DFT results

double perovskite Ba2MnWO6, (110) surface plane by r²SCAN => N2 adsorption energy using the regularized-restored SCAN (r²SCAN) functional -0.10 eV